phonons alone in r²SCAN, at 300 K predicts that TiVC2 (R-3m) has an electron λ_mfp (300 K, r2SCAN, any SOC correction applied) of 4.1 nm and a resistivity due to phonon scattering at room temperature, calculated with the r2SCAN functional and any correction for spin-orbit interaction of 27.63 μΩ cm.